Simulation summary

formula	symmetry	system	theory	remark	result
monoclinic hafnium dioxide	P2_1/c	Al-La pair (AlHf–LaHf), charge -1, spin 1/2, about C1 symmetry, nucleus: Hf with 7 O at 2.06 to 2.21 Å, 3.06 Å from the atom with the most spin	r2SCAN on HSE06 geometries	this charge is never the stable one; the isotropic part lacks core polarization	A_iso(¹⁷⁷Hf) -9.86 MHz; dipolar ¹⁷⁷Hf hyperfine coupling constant T (A∥ = a_iso + 2T) -0.46 MHz
Co (cobalt metal)	P6_3/mmc	2D triangular Co clusters (N = 15 atoms) adsorbed on the (0001) facet, unreconstructed, one layer high on the crystal's own sites, 6×6 cell, one bounded by A steps (square microfacets) and one by B steps (triangular microfacets)	RPBE on rescaled PBEsol geometries	not checked against measurements; includes the corners and the periodic images	energy of the A-step island relative to the B-step island 609 meV; [E(A-step island) − E(B-step island)]/(perimeter in atomic spacings) 37.1 meV
hydroxylated MgO(111) surface with 13.1 bridging OH groups per nm²	-	F atom (in CF; bonded to C) of reacted CF2 (split into CHFO (with OH from the slab, with no bond to the surface) and F (on Mg)), coverage 1.09 per nm²	HSE06 ΔSCF on r2SCAN+rVV10 geometries	not checked against measurements; other products may be lower; less sure, as electrons probably drifted into a level that the hole pulls down	F 1s core-level shift (CLS) from the line of F bound to C in gas-phase CF2 -4.52 eV
rutile GeO2	P42/mnm	Pt on Ge's site, net spin 1 μB at charge +1 and 0 μB at charge 0	DD-r2SCAN	such values missed their lab check	lattice relaxation energy in charge state +1, starting from the relaxed structure of charge state 0 0.72 eV; SHR in charge state +1, from the geometry of charge state 0 9.5; effective harmonic phonon energy of the q = +1 potential energy curve in the +1/0 configuration coordinate diagram 68 meV; lattice relaxation energy in charge state 0, starting from the relaxed structure of charge state +1 0.77 eV; SHR in charge state 0, from the geometry of charge state +1 9.8; effective harmonic phonon energy of the q = 0 potential energy curve in the +1/0 configuration coordinate diagram 71 meV